Computed values

compound, system, functional, remark, result
(101) surface of α-cristobalite SiO2 with 4.9 Q³ silanols per nm², "reaction O-AlMe2* + H2O2 → O-AlMe(OMe)* + H2O (oxidant's insertion; following O-H* + AlMe3 → O-AlMe2* + CH4; the grafted Al is bonded to one O and one OH of the surface), 1.63 nm² cell", RPBE//r2SCAN+rVV10, not checked against measurements, adsorption energy E_ads of the reactant (negative = exothermic) -0.33 eV; overall reaction energy ΔE (isolated reactants → isolated products) -3.93 eV; ΔE_rxn from separated reactants to products still adsorbed on the surface -4.36 eV; energy cost of releasing the product molecule from the surface into the gas phase 0.43 eV
H-terminated Ge(111) (one H per surface Ge atom), "etch step (*Ge)GeHCl2 + H2O(g) → *GeH + GeHCl2(OH)(g) (H2O breaking the last Ge-Ge back bond), 1.25 nm² cell", RPBE//r2SCAN+rVV10, not checked against measurements, adsorption energy E_ads before reaction (negative = exothermic) 0.02 eV; overall reaction energy (isolated reactants to isolated products) 0.07 eV; E(adsorbed products) − E(separated reactants) 0.33 eV; energy required to desorb the volatile reaction product -0.27 eV